Task: estimate the DFT-PBEsol result for the rock salt MgSe(110) surface (space group Fm-3m, no. 225) (9.7 Å thin film) (remark: doubtful: it includes the strain energy of another functional's geometry).
Answer: surface energy σ 0.97 J/m2

Q: What does DFT (LDA) give for the rhombohedral CrTiC2(11-20) surface (space group R-3m, no. 166) (8.8 Å thin film) (remark: doubtful: it includes the strain energy of another functional's geometry)?
A: The surface energy σ is 3.30 J/m2.

Q: What does DFT (r2SCAN) give for the trigonal ordered W0.5Mo0.5N(11-20) surface (space group P3m1, no. 156) (4.3 Å thin film) (remark: doubtful: it includes the strain energy of another functional's geometry)?
A: The surface energy σ is 1.40 J/m2.

Q: What does DFT-PBE give for the cubic Ag3Ni(111) surface (space group Pm-3m, no. 221) (9.2 Å thin film)?
A: The surface energy σ is 0.88 J/m2.

Q: What does PBE+D3(BJ) give for the monoclinic ordered In0.6Ga0.4As(010) surface (space group Cm, no. 8) (4.2 Å thin film) (remark: doubtful: it includes the strain energy of another functional's geometry)?
A: The surface energy σ is 0.57 J/m2.

Task: estimate the r²SCAN+rVV10 result for the monoclinic NiCoSi4(100) surface (space group C2/m, no. 12) (6.2 Å thin film) (remark: doubtful: it includes the strain energy of another functional's geometry).
Answer: surface energy σ 1.68 J/m2

Q: What does PBE+D3 give for the monoclinic ordered Ga1.5Al0.5S3(010) surface (space group Cm, no. 8) (3.7 Å thin film) (remark: doubtful: it includes the strain energy of another functional's geometry)?
A: The surface energy σ is 0.48 J/m2.

Q: What does DFT-PBEsol give for the monoclinic PbMg(100) surface (space group C2/m, no. 12) (21.9 Å thin film)?
A: The surface energy σ is 0.42 J/m2.

Task: estimate the DFT-PBEsol result for the orthorhombic GaIn2P3(100) surface (space group Imm2, no. 44) (4.0 Å thin film).
Answer: surface energy σ 0.59 J/m2

In the lab, Ag (Fm-3m) shows a mean surface energy of 1.14 J/m² (crystal-vapor).
Q: What does DFT-PBEsol give for the (11-20) surface of hcp Ag (space group P63/mmc) (4.3 Å film)?
A: The surface energy σ is 1.18 J/m2.

Q: What does DFT-PBEsol give for the hexagonal Co2PBr(11-20) surface (space group P-6m2, no. 187) (4.9 Å thin film) (remark: doubtful: it includes the strain energy of another functional's geometry)?
A: The surface energy σ is 1.20 J/m2.

Task: estimate the DFT-PBEsol result for the chalcopyrite SnZnAs2(110) surface (space group I-42d, no. 122) (8.3 Å thin film).
Answer: surface energy σ 0.64 J/m2

Q: What does DFT-PBE give for the orthorhombic P2Te3(010) surface (space group Pnma, no. 62) (5.8 Å thin film)?
A: The surface energy σ is 0.21 J/m2.

Q: What does PW91 give for the (001) face of oldhamite (CaS) (5.6 Å thin film)?
A: The surface energy σ is 0.42 J/m2.

Q: What does DFT-PBE give for the InN(10-10) surface (12.3 Å thin film) (remark: doubtful: it includes the strain energy of another functional's geometry)?
A: The surface energy σ is 1.26 J/m2.

Task: estimate the MACE-MPA-0 (machine-learned potential) result for the cubic Cu4OS(110) surface (space group P-43m, no. 215) (6.4 Å thin film).
Answer: surface energy σ 0.52 J/m2